First-principles data

HSE12 predicts that triclinic Bi2Sb4As3Se3 (P-1, No. 2) (remark: doubtful: the cell and its end members may not have kept one structure) has a formation energy referenced to the R-3m phases of Bi2AsSe and Sb2AsSe of -2.815 meV per atom.